Simulation summary

Calculations on cristobalite-type BAsO4 with G0W0 from r2SCAN (with r2SCAN's spin-orbit coupling added) yield a computed least direct gap by G0W0 with spin-orbit coupling of 8.71 eV and a computed excess of the least direct gap over the band gap by G0W0 with spin-orbit coupling of 0.44 eV.
With r2SCAN meta-GGA, we obtain for monoclinic Sc5S7 (C2/m) a density of 3.22 g/cm³, an energy above competing phases of 51 meV/atom, a cohesive energy of 5.56 eV/atom and a states at Fermi level of 0.17 per eV per atom.
Calculations on cubic AlTiAu2 (Fm-3m) with r2SCAN meta-GGA yield a shear modulus of 26 GPa and a Young's modulus of 73 GPa.
With AFQMC on cohesion (against r2SCAN), we obtain for O-form P2O5 a correction by AFQMC to the cohesive energy of -0.04 eV per atom.
Calculations on tetragonal Co2Na4K2O5 (P4_2/mnm) with r2SCAN+rVV10 yield a density of 3.08 g/cm³, an energy above competing phases of -13 meV/atom and a cohesive energy of 3.77 eV/atom.
With rev-vdW-DF2, we obtain for monoclinic As2Se2S (C2/m) a binding energy of chains of 394 meV/Å and a free chain's energy above the lowest solid of 445 meV/Å.
Calculations on rhombohedral As8S3 (R32) with HSE06 hybrid DFT yield a computed least direct gap of 2.56 eV.
Calculations on tetragonal AlCuTe2 (I-42d) with HSEsol yield a volume of 27 Å³ per atom.